DFT results

| compound | theory | Hirshfeld charge at the Rh center of the product [e] |
|---|---|---|
| gas-phase oxidative addition Rh(EtCp)(CO) + H2O → RhH(EtCp)(OH)(CO) | ωB97X-D3(BJ) | 0.37 |